TaSi3C4 in P3m1, (11-20) surface, 6.3 Å film
functional: SevenNet-0 (machine-learned potential)
E_surf: 2.3 J/m2

monoclinic Sc4GaAlN6 in C2/m, monoclinic
functional: r2SCAN
calculated bandgap energy: 1.0 eV

(110) tetragonal RuIr surface in P4/mmm, tetragonal, film thickness 9.5 Å
functional: PBEsol
work function Φ: 5.3 eV

Au, (311) film, about 12 Å thick, with Fe for the outermost Au
functional: PBE
magnetization M: 0.7 Bohr magnetons per atom

D88 pentamolybdenum trisilicide, niobium incorporated on the molybdenum sublattice (15-fold site), 1 of 20 replaced
functional: PBE
a: 7.320 Å
c lattice constant: 5.077 Å
average distance from the dopant site to its 15 nearest neighbors: 2.960 Å
volumetric strain based on volume per atom: 0.518 %

Sr2CuO2I2, lanthanum incorporated on the strontium sublattice in a sheet, dopant: La, 25%
functional: LDA (VWN)
mean density of states in a window of roughly ±0.4 eV centred on EF: 0.092 states/eV per atom

trigonal ordered Sn0.5Ge0.25Si0.25 in P3m1, trigonal, bismuth incorporated on the tin sublattice (next to 4 Ge), 1 of 16 replaced
functional: r2SCAN+SOC
remark: doubtful: it includes the strain energy of another functional's geometry
energy of substitution: 1.0 eV

cubic palladium diselenide, silver incorporated on the palladium sublattice, 1 of 8 replaced
functional: r2SCAN
energy of substitution: 0.5 eV